| formula | space group | case | expt. | method | remark | result |
|---|---|---|---|---|---|---|
| K2AuAsS4 | P21/m | neutral As vacancy, 32-atom cell, from the pure elements | - | r²SCAN | - | formation enthalpy 2.2 eV |
| CuPd<sub>2</sub>Y<sub>3</sub> | P-3m1 | silver replacing palladium (site 3 of 3), 1 in 12 | - | r²SCAN | - | lattice parameter a 4.942 Å; c-axis length 12.12 Å; mean distance between the dopant and its 8 nearest neighbours 3.076 Å; relative change in volume per atom 0.593 % |
| CoPd3Se6 | R-3 | - | - | r2SCAN+rVV10 | - | theoretical band gap E<sub>g</sub> 0.0 eV |
| GaZnFe<sub>4</sub> | C2/m | (110) face, 14.0 Å film | - | PBEsol | - | density of states N(E) averaged over approximately E<sub>F</sub> ± 0.2 eV 0.670 states/eV per atom |
| Ni<sub>3</sub>Pd<sub>2</sub>Co<sub>3</sub> | R3m | (11-20) face, 3.8 Å film | - | PBEsol | doubtful | near-E<sub>F</sub> spin polarization -75.29 % |
| ZnCu<sub>4</sub>Ca<sub>2</sub>Si<sub>3</sub> | P-4m2 | neutral copper-on-silicon antisite defect (4-fold site), 30-atom cell, from the pure elements | - | PBEsol | - | formation enthalpy 1.1 eV |
| Sc2BiSbTe6 | Pm | - | - | r2SCAN+rVV10 | doubtful: it includes the strain energy of another functional's geometry | formation enthalpy -0.8 eV per atom |
| Al<sub>6</sub>Rh<sub>2</sub>NiCo<sub>2</sub>Ru | Pmm2 | - | - | HISS | - | theoretical band gap E<sub>g</sub> 0.0 eV |
| stannite Cu2HgSiTe4 | I-42m | W substituting for Hg, 1 in 4 | - | LDA | doubtful: the moment doesn't fit the electron count, so bands are partly filled on this k-mesh | theoretical energy separation between the highest filled and lowest empty states 0.000 eV |
| LiVF4 | Cmmm | - | - | PBEsol | - | formation enthalpy -2.9 eV per atom |
| Magnéli phase Ti<sub>8</sub>O<sub>15</sub> | - | - | formation enthalpy -7105 kJ/mol (298 K) | r²SCAN | - | formation enthalpy -3.3 eV per atom |
| AlCu<sub>2</sub>PtSc<sub>4</sub> | R-3m | (11-20) face, 11.5 Å film | - | HSE06 | - | theoretical band gap E<sub>g</sub> 0.0 eV |